At the WC level, Rh<sub>4</sub>CuAl<sub>5</sub> in P4/mmm (-1.2% biaxial strain in the (001) plane) (remark: doubtful) shows a density of electronic states g(E) within roughly 0.2 eV on either side of the Fermi level of 0.229 states/eV per atom.
At the HSE06 level, Ti4N3O in Cmmm (on the lattice of Ti4C3O) shows a density of electronic states g(E) within roughly 0.2 eV on either side of the Fermi level of 0.286 states/eV per atom.
According to r²SCAN, manganese tetraboride in Pnnm (+1.5% uniaxial strain along [001]) has a density of electronic states g(E) within roughly 0.2 eV on either side of the Fermi level of 0.102 states/eV per atom, a spin polarisation in the vicinity of the Fermi level of -12.94 % and a maximum spin magnetic moment on a single atom of 0.752 μ_B.
At the vdW-DF-cx level, NbCoSe2 in P-4m2 (+2.4% biaxial strain in the (001) plane) shows a density of electronic states g(E) within roughly 0.2 eV on either side of the Fermi level of 0.784 states/eV per atom, a ⟨v<sub>F</sub>⟩ of 1.637 10⁵ m/s, a spin polarisation in the vicinity of the Fermi level of -3.29 %, a maximum spin magnetic moment on a single atom of 0.528 μ_B, a strain energy of 11.69 meV atom⁻¹ and an avg. in-plane stress (+ = tension) of 3.550 GPa.
At the vdW-DF3-opt1 level, TiIrCuIn in F-43m (+1.6% biaxial strain in the (111) plane) shows a density of electronic states g(E) within roughly 0.2 eV on either side of the Fermi level of 0.851 states/eV per atom and a ⟨v<sub>F</sub>⟩ of 2.870 10⁵ m/s.
At the AM05 level, Zr<sub>3</sub>In<sub>2</sub> in R-3m (at 2 GPa) shows a density of electronic states g(E) within roughly 0.2 eV on either side of the Fermi level of 0.991 states/eV per atom.
At the PBEsol level, Sr<sub>2</sub>WAgO<sub>6</sub> in C2/m (+3.6% uniaxial strain along [001]) shows a density of electronic states g(E) within roughly 0.2 eV on either side of the Fermi level of 0.312 states/eV per atom, a strain energy of 6.141 meV atom⁻¹ and a uniaxial stress σ (positive in tension) of 4.233 GPa.
At the r²SCAN level, Y<sub>2</sub>Al<sub>3</sub>Si<sub>2</sub> in C2/m (-3.6% biaxial strain in the (100) plane, other dimensions held) shows a density of electronic states g(E) within roughly 0.2 eV on either side of the Fermi level of 0.276 states/eV per atom, a strain energy of 39.63 meV atom⁻¹ and an avg. in-plane stress (+ = tension) of -10.03 GPa.